Calculated properties

Calculations on Li₄BaMgSi₂ (Pmm2, No. 25) with MACE-MPA-0 (machine-learned potential) (remark: doubtful: it relaxed to a cell whose proportions differ from the given one's by over 8%) yield a mean atomic volume of 20.7 Å³ per atom. With PBEsol, we obtain for HfNbTi₂O₈ (P422, No. 89) (biaxially strained by -2.4% in the (100) plane) a highest spin moment of any atom of 0.528 μB.